Simulation summary

H at the Σ5 (001) twist grain boundary in fcc Cu, one solute atom per 0.64 nm² / RPBE (remark: only its sign in r2SCAN was checked against measurements) / Rice-Wang change in the work of separation per solute atom (negative if embrittling) (solute at its most stable site on either fracture surface) -0.39 eV